crystal, case, theory, remark, "vacuum potential energy step change from the unmodified surface, relative to the deep-slab potential [eV]"
initially clean a-HfO2 with substitutional S_O at an areal density of 2.5 nm⁻², 1.20 nm² slab cell, r2SCAN+rVV10, "a rebuilt layer, which a real surface needn't reach; one patch of a glass that a learned potential made", 0.35
initially clean rutile TiO2(110) with 3.5 adsorbed HCl molecules per nm², 1.15 nm² slab cell, r2SCAN+rVV10, "a rebuilt layer, which a real surface needn't reach; sensitive to the slab's thickness", 0.48